DFT results

We ran rev-vdW-DF2 on the reaction Cu(cyclo[CH2CH2CHCHCH2CHCHCH])* → Cu* + cyclo[CH2CH2CHCHCH2CHCHCH]* on Al-terminated θ-CuAl2(001) (remark: the saddle has no imaginary mode on a rigid slab; the surface itself rearranges) and found that its dTS(Cu-C), breaking bond is 2.56 Å, its net Bader charge of the adsorbate at the transition state is -2.69 e and its zero-point energy correction to the forward activation energy is -0.01 eV. When a freestanding ZrO2 membrane with (111) faces and 5 cation layers, derived from the polar oIII polymorph (Pca2_1) (polar along c, each face carrying 3 NH3 per 46 Å² surface cell) is calculated with LDA on r2SCAN+rVV10 geometries (remark: not checked against measurements; includes the effect of the field from its faces' net charge), the surface excess energy per unit area relative to the parent crystal and gaseous NH3 at 0 K, averaged over both sides is 0.149 J/m2, the energy with respect to the bulk monoclinic (P21/c) phase and isolated NH3 at 0 K is 82.7 meV per cation and the adsorption energy per NH3 relative to the bare film (negative if favorable) is -1.318 eV. We ran DD-r2SCAN on the point defect Ta_Hf in HfO2 (#29) (net spin moment: 1 μB for charge 0, 2 μB for charge -1) and found that its acceptor ionization energy (0/−1) is 5.51 eV and its (0/−1) charge transition level below the CBM is 1.37 eV. We ran r2SCAN on an O atom (bonded to 2 In and 1 Ga; 3.03 Å from the defect) at an O vacancy (charge 0; the missing O was bonded to 2 In and 2 Zn; nearest metals In at 1.8 Å, Zn at 2.0 Å, Zn at 2.1 Å, In at 2.4 Å and Zn at 3.2 Å) in amorphous In-Ga-Zn oxide (In:Ga:Zn = 3:1:1) (remark: not checked against measurements; a learned potential made the glass; with the core hole its sign may differ) and found that its initial-state contribution to the O 1s binding energy shift from the average over O atoms in the defect-free film is -0.12 eV and its O 1s binding energy shift in the initial-state approximation, relative to the same atom without the defect is -0.08 eV. When Hf3P2 (#62) (r²SCAN geometry, b < c < a setting) is calculated with r2SCAN + Boltzmann transport with a constant mean free path (remark: this method missed its lab check), the apparent charge-carrier density from the modulus of the mean Hall constant at 295 K is 0.578 ×10²² cm⁻³ and the Hall mobility at 295 K divided by the mean free path in nm is 3.75 cm2/V·s. When gaseous MgF(OH)⁺ (doublet, cation of: fluoro(hydroxo)magnesium) is calculated with ωB97X-D3(BJ), the E_ZPE is 0.332 eV. When the point defect Zn_C in cubic diamond (C) is calculated with DD-RSH-CAM, the maximum stable charge state is 1 e and the minimum stable charge state is -2 e. When the etch step (*Si)2(*SiH)SiH + HF(g) + NH3(g) → (*Si)2(*SiH)SiF + H2(g) + NH3(g) (HF replacing H, with NH3 as the proton's relay) on Si(100)-(2×1):H with one H on each dimer atom (cell area 1.18 nm²) is calculated with r2SCAN+rVV10 (remark: this method missed its lab check on barriers; a barrierless path may exist; a higher saddle may lie on the way; the saddle covers only a later part of the step), the reaction barrier with respect to the adsorbed reactant is 0.50 eV and the transition-state energy vs. reactants at infinite separation is -0.44 eV. When a Pt atom (bonded to 9 Pt at 2.69 to 3.02 Å and 2 Hf at 3.13 to 3.29 Å; 0.3 Å outside the electrode's outer plane) in a stack of monoclinic HfO2(010) between Pt(111) electrodes is calculated with LAK ΔSCF on r2SCAN geometries (remark: atoms' shifts narrowly missed their lab check; one small model of the interface), the Pt 4f core-level shift (CLS) with respect to the mean line inside the electrode is -0.09 eV. When the reaction Ge2H6 → Ge2H5* + H* (with the H going to the surface's N, opening one of the surface's Si-N bonds) on amorphous Si3N4, surface groups: 4.3 NH2/nm² + 4.3 NH/nm² (A = 1.16 nm², P = 10 Pa) is calculated with transition-state theory on optB88-vdW//r2SCAN+rVV10 (remark: r2SCAN+rVV10 missed its lab check on sticking probabilities; its edge-sharing tetrahedra may be unusually reactive; one patch of a glass that a learned potential made; the slab has a lower form; with estimated vibrations), the Arrhenius activation energy at 250 °C, relative to the adsorbed state is 0.69 eV, the log10 of the forward rate constant from the adsorbed state (s⁻¹) at 250 °C is 6.2, the log10 of the rate constant of the reverse reaction in s⁻¹ at 250 °C is 9.3 and the log₁₀ of the forward reaction rate per surface site (s⁻¹) at 250 °C, back reaction ignored is -1.2. When the reaction CHCHC* + O* → CCHC* + OH* on the Rh(111) surface is calculated with rev-vdW-DF2 (remark: this method missed its lab check), the ΔE‡ from the separately adsorbed reactants is 1.54 eV. When single Pb atom on suspended single-layer 1H-MoSe2 with one V_Se in the top face (adsorption minimum, atom coming from beneath the sheet) is calculated with r2SCAN+rVV10, the Pb Bader charge is 0.61 e, the atomic moment of lead by Hirshfeld analysis is 0.72 μ_B, the net spin magnetization is 0 μ_B and the nearest-neighbor Pb–Se distance is 2.83 Å. When polar o-phase (Pca21) ZrO2 containing uncompensated O vacancies at a site concentration of 1.56% (single-domain (001)-oriented film, +2% biaxial strain, Zr32O63 supercell, axis 1 along the long axis, axis 3 along the polarization referenced to fluorite) is calculated with PBEsol (remark: not checked against measurements), the elastic constant C44 is 77 GPa, the elastic constant C55 is 69 GPa and the elastic constant C66 is 100 GPa. We ran PBEsol + Boltzmann transport with a constant mean free path on D024 TiPt3 (#194) (r²SCAN geometry) (remark: the same calculation in r2SCAN missed its lab check) and found that its initial slope dρ_H/dB of the ordinary Hall resistivity for B ∥ a at 295 K (negative if electron-like) is 8.47 ×10⁻¹⁰ m³/C, its ordinary weak-field Hall coefficient at 295 K with the field along the c axis (negative for electron-like carriers) is 46.2 ×10⁻¹⁰ m³/C and its directionally averaged low-field Hall coefficient R0 at T = 295 K is 21.1 ×10⁻¹⁰ m³/C. We ran scalar-relativistic PBE0 on an isolated pair of neutral Cr and Bi atoms (lowest electronic state found, spin-unrestricted) (remark: unlike r2SCAN's) and found that its Nα − Nβ at R = 1.6 Å is 3. We ran harmonic transition-state theory on optB88-vdW//rev-vdW-DF2 on Pt(CH3)2* decomposition to Pt(CH3)* + CH3* on an Si-terminated PtSi(011) slab with axes labelled so that b < a < c (remark: the same calculation in rev-vdW-DF2 missed its lab check on barriers; a pose with a barely broken bond is lower; the barrier may be too low, as DFT didn't follow the whole path; an earlier saddle may be higher) and found that its log10(kf/s⁻¹) at 200 °C is 13.0, its log10(kf/s⁻¹) at 300 °C is 13.1 and its log10(kf/s⁻¹) at 400 °C is 13.0. When the reaction SiH3OCH3* → SiH2OCH3* + H* on Si-terminated TaSi2(10-12) is calculated with harmonic transition-state theory on r2SCAN+rVV10//rev-vdW-DF2 (remark: the same calculation in rev-vdW-DF2 missed its lab check on barriers; the surface itself rearranges), the log₁₀(k_−1/s⁻¹), reverse step, per site with θ = 1 for each reacting adsorbate, T = 300 °C is 7.6. We ran LAK on MgPt5As (#123) (r²SCAN geometry) and found that its vF (Fermi-surface average) is 6.49 ×10⁵ m/s. When gaseous HfF2(NH2)⁻ (singlet, anion of: amidodifluorohafnium) is calculated with ωB97X-D3(BJ), the Hirshfeld charge of the hafnium atom is 0.04 e, the net charge on each F atom from Hirshfeld population analysis is -0.35 e and the net charge on the amido ligand from Hirshfeld population analysis is -0.34 e. When the gas-phase dissociative ionization e⁻ + Ge(OH)(acac) → Ge(acac)⁺ + OH + 2 e⁻ (acac: acetylacetonato) is calculated with B2GP-PLYP-D3(BJ)//ωB97X-D3(BJ) (remark: not checked against measurements), the thermodynamic threshold energy at 0 K is 9.82 eV. When the reaction Mo(CO)6 → Mo(CO)5* + CO at a full inhibitor layer of (dimethylamino)trimethylsilane (bound by SiMe3(NMe2) + H* → SiC3H9* + C2H7N; 2.7 per nm²), less one molecule per cell, on amorphous Al2O3 surface bearing 7.2 OH groups per nm² (supercell area of 1.11 nm²) is calculated with r2SCAN+rVV10 (remark: not checked against measurements; one patch of a glass that a learned potential made; the slab has a lower form), the ETS − E(separated reactants) is 0.60 eV, the energy barrier with respect to the adsorbed state is 1.29 eV, the energy of the adsorbed products relative to the separated reactants is -0.26 eV and the reaction energy from the separated reactants to the separated products is 0.04 eV. We ran r2SCAN+rVV10 on a free-standing (010) film of 6 cation layers cut from monoclinic (P21/c) Hf0.5Zr0.5O2 (Hf and Zr in alternate planes, with 2 NH3 taken up on each face per 27 Å² cell) (remark: not checked against measurements; sensitive to the arrangement of H) and found that its average cation–NH2 bond length for NH2 coordinated to 2 cations on the lower-vacuum-level face is 2.25 Å, its average Bader charge q(NH2) at sites with 2 nearest-neighbour cations on the face of lower vacuum level is -0.61 e, its avg. bond length of NH3 bound to 1 cation (lower-E_vac face) is 2.41 Å, its mean Bader charge on NH3 coordinated to 1 cation on the lower-vacuum-level side is 0.06 e, its ⟨dM–O⟩ for μ_2-O at the lower-E_vac surface is 2.03 Å and its average Bader charge QB of oxygen with 2 neighbouring cations at the face where the vacuum level is lower is -1.28 e. We ran PBE0-D3(BJ)//ωB97X-D3(BJ) on the gas-phase dissociation Mo(iPrCp)2 → Mo(iPrCp) + iPrCp (remark: not checked against measurements) and found that its bond dissociation energy at 0 K is 5.42 eV. When an O atom (bonded to 2 In and 2 Zn; 2.89 Å from the defect) at interstitial H (charge +1; as a hydroxyl; nearest metals In at 2.6 Å, In at 2.7 Å, Zn at 3.0 Å, Zn at 3.6 Å and Zn at 3.8 Å) in low-density amorphous InGaZnO4 (4.75 g/cm³) is calculated with LAK on r2SCAN geometries (remark: such values missed their lab check; a learned potential made the glass), the electric quadrupole coupling constant C_Q of the O-17 nucleus is 2.34 MHz.